Calculations on a substitutionally disordered alloy of YAl0.375Ti0.625O3 (Pnma) with r2SCAN+U yield a cell volume per atom of 11 Å^3/atom.

With r2SCAN, we obtain for Cu2SiS3 (Cmc21) a cell volume per atom of 17 Å^3/atom.

Calculations on La4V5Si4O22 (P-1) with r2SCAN+U yield a cell volume per atom of 12 Å^3/atom.

Calculations on MnCrS4 (P2/m) with r2SCAN+rVV10 yield a cell volume per atom of 17 Å^3/atom.